{"compound": "GaAlTe2", "system": "Zn substituting for Ga in a sheet, under -0.8% of biaxial strain in its plane, 1 in 9", "method": "HSEsol", "remark": "doubtful", "net μ_spin per cell [μ_B]": 1}
{"compound": "Sr2H2ClBr", "space_group": "P4mm", "system": "neutral hydrogen vacancy (V_H), supercell of 24 atoms", "method": "PBE+D3(BJ)", "net μ_spin per cell [μ_B]": 1, "maximum local spin moment [μ_B]": 0.290}
{"compound": "HfZrO4", "space_group": "Pc", "system": "neutral Hf vacancy, 24-atom cell", "method": "GGA-PBEsol", "remark": "doubtful: the moment doesn't fit the electron count, so bands are partly filled on this k-mesh", "net μ_spin per cell [μ_B]": 2.781, "maximum local spin moment [μ_B]": 0.459}
{"compound": "potassium hexafluorobismuthate(V) (KBiF6)", "space_group": "P42/mcm", "system": "tin on the bismuth site (Sn_Bi), substituted fraction x = 1/4", "method": "DFT-LDA", "remark": "doubtful: it relaxed to a cell whose proportions differ from the given one's by over 8%", "net μ_spin per cell [μ_B]": 1, "maximum local spin moment [μ_B]": 0.152}
{"compound": "monoclinic KO3Cl", "space_group": "P21/m", "system": "neutral Cl vacancy, 40-atom cell", "method": "GGA-PBEsol", "net μ_spin per cell [μ_B]": 1, "maximum local spin moment [μ_B]": 0.274}
{"compound": "LaScSi2O7", "space_group": "C2", "system": "nitrogen on the oxygen site (N_O) (site 3 of 4), dopant: N, 14.3%", "method": "GGA-PBE", "net μ_spin per cell [μ_B]": 1, "maximum local spin moment [μ_B]": 0.533}
{"compound": "Li4MoCrO8", "space_group": "Amm2", "system": "neutral Li vacancy (site 2 of 3), 28-atom cell", "method": "GGA-PBEsol", "net μ_spin per cell [μ_B]": 0.963, "maximum local spin moment [μ_B]": 0.162}
{"compound": "half-Heusler ScPtSb", "space_group": "F-43m", "system": "Au substituting for Pt, 1 in 8", "method": "HSE", "remark": "doubtful", "net μ_spin per cell [μ_B]": 0.219, "maximum local spin moment [μ_B]": 0.010}